DFT results

According to HSE06 + transition-state theory with a kT/h prefactor, a near-interfacial N-centered dangling bond (back-bond atoms: 2 Si) in a nitrided-SiO2-on-Si(001) structure (1.9 Å into the amorphous SiO2 from interface 2, total charge +1, reaction: N-H → bare N + H on a nearby anion) (remark: one path at one site in one model; a carrier stays in the bands, so the reacting atoms have another charge; not checked against measurements) has a log10 of the zero-point-corrected forward rate per second (at 125 °C) of -25.6, a log10 of the zero-point-corrected forward rate per second (at 400 °C) of -9.6, a log10 of the zero-point-corrected reverse rate per second (at 125 °C) of 6.4 and a log10 of the zero-point-corrected reverse rate per second (at 400 °C) of 9.3.

At the HISS + transition-state theory with a kT/h prefactor level, a Si dangling bond (backed by three Si, a centre of the Pb family) near the interface of Si0.75Ge0.25(110)/SiO2 interface with Si0.75Ge0.25 pseudomorphically strained to Si (0.7 Å into the Si0.75Ge0.25 from interface 2, total charge -1, reaction: Si-H → H in one of that atom's back bonds) (remark: one path at one site in one model; a carrier stays in the bands, so the reacting atoms have another charge; the same calculation in HSE06 missed its lab check) shows a log10 of the zero-point-corrected forward rate per second (at 125 °C) of -14.0 and a log10 of the zero-point-corrected forward rate per second (at 400 °C) of -2.8.

At the HSE06 + transition-state theory with a kT/h prefactor level, a Ge dangling bond (backed by three Ge) near the interface of GeO2 on Ge(001) (1.5 Å into the Ge from interface 2, total charge 0, reaction: Ge-H + H2O → Ge-OH + H2) (remark: one path at one site in one model; not checked against measurements) shows a log10 of the zero-point-corrected forward rate per second (at 125 °C) of -9.3 and a log10 of the zero-point-corrected forward rate per second (at 400 °C) of 0.0.